Calculated properties

r²SCAN+D3(BJ) run on GaInO₃ in Cmc2₁, (010) biaxial strain, ε = +1% finished: mean electron effective mass = 0.23 m_e
PBEsol+DMFT run on Zn₃Co₂Mn in Cmmm finished: theoretical band gap = 0.0 eV
DFT-PBEsol run on ordered In₀.₇₅Ga₀.₂₅P₀.₂₅As₀.₇₅ in Cm finished: theoretical band gap = 0.0 eV
DFT-PBEsol run on YLuAl2O6 in P-3m1 finished: formation energy = -3.4 eV/atom
DFT-PBEsol run on IrAg₂BaF₈ in P2/m, (100) biaxial strain, ε = +3% finished: volume = 16 Å³/atom
WC run on AgRaSF in P4/nmm, uniaxial strain ε = +3% along [001] finished: mean electron effective mass = 0.25 m_e
DFT-PBEsol run on HgNi₇ in Fm-3m finished: formation energy = 0.1 eV/atom
revTPSS run on PbInTi₄N₂ in P-6m2 finished: density of states within about 0.2 eV of the Fermi level = 0.641 states/eV per atom
DFT-PBEsol run on CrSr₂O₃H in Immm (remark: not the ground state) finished: volume = 12 Å³/atom
DFT-PBEsol run on Co₃Ru₄Mo in Cmm2, at a pressure of 3 GPa finished: density of states within about 0.2 eV of the Fermi level = 1.144 states/eV per atom, spin polarisation near the Fermi level = 3.93 %, largest spin moment on one atom = 0.525 μB
DFT (r2SCAN) run on YGaCl6 in R-3, on the lattice of BiGaCl6 finished: elastic constant C13 = 18.94 GPa, elastic constant C33 = 62.07 GPa, elastic constant C44 = 28.45 GPa, Poisson's ratio (Hill average) = 0.183, longitudinal speed of sound in a polycrystal = 4.060 km/s, transverse speed of sound in a polycrystal = 2.529 km/s
rev-vdW-DF2 run on MoW₂S₄Te₂ in Cm, uniaxial strain ε = +1% along [010] finished: volume = 20 Å³/atom
DFT (r2SCAN) run on FeCsI₃ in P6₃/mmc, spin polarisation off finished: volume = 37 Å³/atom
PBEsol+DMFT run on NiLaO₂ in P4/mmm, at a pressure of 5 GPa finished: theoretical band gap = 0.0 eV
OFR2 run on W₄Nb₅ in I4/mmm, (001) biaxial strain, ε = -1.5% finished: density of states within about 0.2 eV of the Fermi level = 0.753 states/eV per atom, energy relative to the unstrained cell = 9.383 meV/atom, mean in-plane stress, positive in tension = -5.607 GPa
BEEF-vdW run on NbAlCa₂O₆ in Fm-3m finished: lowest optical phonon at the zone centre (negative if imaginary) = -186.0 cm⁻¹
r²SCAN+D4 run on C2H12Ga2N2 in P21/c, at 1.5 GPa (remark: doubtful) finished: hole mass (harmonic mean over directions) = 2.341 m_e
B3LYP run on Zn₂CaO₃ in Immm finished: theoretical smallest direct gap = 4.019 eV
rVV10 run on CuSF in C2/m finished: lowest optical phonon at the zone centre (negative if imaginary) = -58.18 cm⁻¹
PBEsol+DMFT run on BaSrLuFeO6 in F-43m finished: largest lasting moment of a d shell in the paramagnet = 2.896 μB, largest instantaneous moment of a d shell = 3.154 μB
DFT (r2SCAN) run on Ti3CoPt2Si3 in P3m1, -2% biaxial strain in the (0001) plane finished: lattice constant a = 3.917 Å, lattice constant c = 10.82 Å, density = 7.817 g/cm³, mean distance to the nearest neighbour = 2.447 Å, shortest distance from Co to its first shell of neighbours = 2.416 Å, longest distance from Co to its first shell of neighbours = 2.789 Å
rev-vdW-DF2 run on C₃IN in P2₁/m, lattice fixed to that of C₃BrN finished: mean electron effective mass = 0.62 m_e
DFT-PBEsol run on wolframite-type nickel(II) molybdate, at a pressure of 10 GPa finished: net magnetic moment = 0.3 μB/atom
DFT (r2SCAN) run on ordered In₀.₂Al₀.₈P₀.₈As₀.₂ in Imm2 finished: bulk modulus = 84 GPa
DFT (LDA) run on fcc argon finished: volume = 30 Å³/atom
DFT (r2SCAN) run on Au₂Ag₅ in C2/m, (100) biaxial strain, ε = -1% finished: lattice constant a = 5.107 Å, lattice constant b = 2.885 Å, lattice constant c = 16.46 Å, density = 12.83 g/cm³, mean distance to the nearest neighbour = 2.861 Å, shortest distance from Au to its first shell of neighbours = 2.869 Å
DSH run on CdNb₂O₆ (cadmium metaniobate) in C2/m finished: theoretical band gap = 5.9 eV
DFT (r2SCAN) run on CoPbS₂ in P4/nmm finished: formation energy = -0.4 eV/atom
DFT (r2SCAN) run on ordered Mg₀.₅Cd₀.₅Te in P-4m2 finished: volume = 34 Å³/atom
DFT (r2SCAN) run on CuInTe₂ (copper indium ditelluride) in Pmn2₁, (001) biaxial strain, ε = +3% finished: longest distance from Cu to its first shell of neighbours = 2.680 Å, strain normal to the (001) plane = -3.731 %
DFT (r2SCAN) run on Hf2MnFe3 in R-3m finished: volume = 15 Å³/atom
MACE-MPA-0 (machine-learned potential) run on Cu₂RhTi in I4/mmm finished: volume = 13 Å³/atom